orthorhombic La3InO6 [Cmc21] was studied in Boltzmann equation in r2SCAN, where its share of the lattice thermal conductivity that is tunnelling between modes at 300 K by the Boltzmann equation in r2SCAN equals 12.00 %, its ratio of the best direction's lattice thermal conductivity to the worst's at 300 K by the Boltzmann equation in r2SCAN equals 1.47, its lattice thermal conductivity in its worst direction at 300 K by the Boltzmann equation in r2SCAN equals 2.64 W/(m K), its mean width of the phonons, as a share of their frequency, at 300 K by the Boltzmann equation in r2SCAN equals 2.70 % and its mean lattice thermal conductivity in r2SCAN at 300 K equals 3.17 W/(m K).